DFT results

HISS gives H at an interstitial site in low-density amorphous InGaZnO4, ρ = 4.75 g cm⁻³ (sample #4, 168 atoms) (remark: a learned potential made the glass; not checked against measurements) a level depth EC − ε(+1/-1) with each charge at its own most stable site (charge -1 limited to the hydride form) of -0.15 eV and a defect level +1/-1 below EC (positive = below the CBM), with each charge state at its minimum-energy site of -0.01 eV. DD-PBE0 gives O at an interstitial site in a-Ga2O3 (site that at defect charge 0 hosts a peroxo group, with two O–Ga bonds of 1.89 and 2.02 Å from one O and two of 1.88 and 2.05 Å from the other) (remark: a learned potential made the glass; not checked against measurements, and a related check on crystals missed; one site in one model) an Ec − ε(0/-2) of 2.27 eV and an ε(0/-2) − Ev of 2.46 eV. HISS predicts that one F atom replacing one O atom in amorphous Ga-Zn oxide (Ga:Zn atomic ratio 2:1) (at an O site with original Ga–O bond lengths of 1.87, 1.90 and 1.94 Å) (remark: a learned potential made the glass; not checked against measurements; one site in one model) has an Ec − ε(+1/-1) of 0.48 eV. HSE06 (relaxed in HSE06) predicts that N_O in amorphous In-Ga-Zn-O (In:Ga:Zn = 4:2:3) (at an O site with original In–O bond lengths of 2.05, 2.10 and 2.11 Å) (remark: a learned potential made the glass; not checked against measurements, and a related check on crystals missed; one site in one model) has an Ec − ε(+1/0) of 1.11 eV, an Ec − ε(0/-1) of 0.18 eV, an ε(+1/-1) − Ev of 1.74 eV, an ε(+1/0) − Ev of 1.27 eV and an ε(0/-1) − Ev of 2.21 eV. DD-PBE0 gives O_i in a-In-Zn-O (In:Zn = 1:3) (at a site where it rests at charge 0 as a peroxide ion, with O bonded to Zn at 2.07 Å, In at 2.28 Å, In at 2.41 Å, and O bonded to Zn at 2.05 Å, Zn at 2.10 Å, In at 2.22 Å) (remark: a learned potential made the glass; not checked against measurements, and a related check on crystals missed; one site in one model; includes a lasting rearrangement of the glass) an Ec − ε(0/-2) of 1.00 eV and an ε(0/-2) − Ev of 1.68 eV. HSE06 hybrid DFT predicts that one N atom replacing one O atom in amorphous In-Ga oxide (In:Ga atomic ratio 1:2) (mean over 3 sites with 3 Ga around the replaced O) (remark: a learned potential made the glass; not checked against measurements, and a related check on crystals missed; the RPA puts such levels lower in energy) has an Ec − ε(+1/-1) of 1.01 eV. DD-PBE0 predicts that one F atom replacing one O atom in amorphous In-Zn oxide (In:Zn atomic ratio 1:1) (avg. over sites) (remark: a learned potential made the glass; not checked against measurements; some sites trap no further electrons; some of its traps are shallow in r2SCAN, and may ionise in a larger cell) has an Ec − ε(+1/-1) of -0.84 eV. HSE06 (relaxed in HSE06) predicts that interstitial O in amorphous In-Ga-Zn oxide (In:Ga:Zn = 5:1:6) (at a site where it rests at charge 0 as a peroxide ion, with O bonded to Ga at 1.88 Å, In at 2.37 Å, and O bonded to Zn at 2.01 Å, Zn at 2.12 Å, In at 2.36 Å) (remark: a learned potential made the glass; not checked against measurements, and a related check on crystals missed; the RPA puts such levels lower in energy; one site in one model; includes a lasting rearrangement of the glass) has an Ec − ε(0/-2) of 0.95 eV. HSE06 (relaxed in HSE06) gives interstitial O in amorphous In-Zn oxide (In:Zn = 1:5) (at a site where it rests at charge 0 as a peroxide ion, with O bonded to Zn at 1.96 Å, Zn at 2.01 Å, Zn at 2.17 Å, and O bonded to Zn at 2.05 Å, In at 2.20 Å) (remark: a learned potential made the glass; not checked against measurements, and a related check on crystals missed; the RPA puts such levels lower in energy; one site in one model) an Ec − ε(0/-2) of 0.61 eV. HSE06 (relaxed in HSE06) gives interstitial O in amorphous In-Ga-Zn oxide (In:Ga:Zn = 1:4:1) (at a site where it rests at charge 0 as a peroxide ion, with O bonded to Ga at 1.92 Å, Ga at 1.95 Å, and O bonded to Ga at 2.03 Å, Zn at 2.06 Å) (remark: a learned potential made the glass; not checked against measurements, and a related check on crystals missed; the RPA puts such levels lower in energy; one site in one model) an Ec − ε(0/-2) of 1.01 eV. DD-PBE0 predicts that N on O's site in amorphous In-Ga oxide (In:Ga = 1:1) (at an O site originally bonded to In at 2.05 Å, In at 2.06 Å, In at 2.09 Å) (remark: a learned potential made the glass; not checked against measurements, and a related check on crystals missed; one site in one model) has an Ec − ε(+1/-1) of 0.78 eV and an ε(+1/-1) − Ev of 2.67 eV. r2SCAN meta-GGA predicts that Cl on O's site in amorphous In-Ga-Zn oxide (In:Ga:Zn = 1:1:4) (at an O site originally bonded to Zn at 1.97 Å, Zn at 1.97 Å, In at 2.08 Å, In at 2.48 Å) (remark: a learned potential made the glass; not checked against measurements; one site in one model; in a larger cell the conduction band may take its electrons; includes a lasting rearrangement of the glass) has an Ec − ε(+1/-1) of -1.32 eV. HSE06 hybrid DFT gives an O vacancy in amorphous Ga-Zn oxide (Ga:Zn = 5:1) (174-atom sample no. 3) (remark: a learned potential made the glass; not checked against measurements; the RPA puts such levels lower in energy; corrected for the glass's own relaxation) a defect level +2/0 below EC (positive = below the CBM), with each charge state at its minimum-energy site of 0.28 eV. DD-PBE0 gives an O vacancy in amorphous In-Ga-Zn oxide (In:Ga:Zn = 1:1:2) (mean over samples) (remark: a learned potential made the glass; not checked against measurements) a defect level +2/0 below EC (positive = below the CBM), with each charge state at its minimum-energy site of 0.37 eV. HSE06 (relaxed in HSE06) predicts that N on O's site in amorphous In-Ga-Zn oxide (In:Ga:Zn = 2:1:1) (at an O site originally bonded to Zn at 1.97 Å, In at 2.16 Å, In at 2.18 Å, In at 2.26 Å) (remark: a learned potential made the glass; not checked against measurements, and a related check on crystals missed; the RPA puts such levels lower in energy; one site in one model) has an Ec − ε(+1/-1) of 1.01 eV. HSE06 (relaxed in HSE06) gives O interstitial in amorphous In-Ga-Zn-O (In:Ga:Zn = 3:1:2) (peroxo site (q = 0 geometry), O(1)–In 2.15/2.17 Å, O(2)–Zn 2.00 Å, O(2)–In 2.26 Å) (remark: a learned potential made the glass; not checked against measurements, and a related check on crystals missed; the RPA puts such levels lower in energy; one site in one model) an Ec − ε(0/-2) of 0.91 eV. HSE06 hybrid DFT predicts that O interstitial in amorphous In-Ga-Zn-O (In:Ga:Zn = 2:3:1) (at a site where it rests at charge 0 as a peroxide ion, with O bonded to Ga at 1.91 Å, In at 2.13 Å, and O bonded to Zn at 2.05 Å, In at 2.25 Å, In at 2.62 Å) (remark: a learned potential made the glass; not checked against measurements, and a related check on crystals missed; the RPA puts such levels lower in energy; one site in one model) has an Ec − ε(0/-2) of 1.05 eV. HISS gives oxygen vacancy in amorphous In–Ga–O (In:Ga = 1:5) (sample #3, 180 atoms) (remark: a learned potential made the glass; not checked against measurements) a defect level +2/0 below EC (positive = below the CBM), with each charge state at its minimum-energy site of 0.18 eV. HSE06 (relaxed in HSE06) predicts that interstitial H in amorphous Ga-Zn oxide (Ga:Zn = 1:5) (mean over sites) (remark: a learned potential made the glass; not checked against measurements; the RPA puts such levels lower in energy; some of its traps are shallow in r2SCAN, and may ionise in a larger cell) has an Ec − ε(+1/-1) of -0.44 eV and a (+1/-1) charge transition level below the conduction band minimum, after any downhill hop in each charge state of -0.43 eV. dielectric-dependent range-separated hybrid r2SCAN gives free-standing h-BN monolayer with an Sc adatom (remark: the electrons may not be bound; the conduction band edge is a weakly bound state; such values missed their lab check) an Ec − ε(0/-1) of 1.03 eV. r2SCAN meta-GGA gives interstitial O in amorphous In-Ga-Zn oxide (In:Ga:Zn = 3:1:1) (at a site where it rests at charge 0 as a peroxide ion, with O bonded to In at 2.23 Å, In at 2.26 Å, and O bonded to In at 2.08 Å, Ga at 2.14 Å) (remark: a learned potential made the glass; not checked against measurements, and a related check on crystals missed; the RPA puts such levels lower in energy; one site in one model) an Ec − ε(0/-2) of 0.07 eV.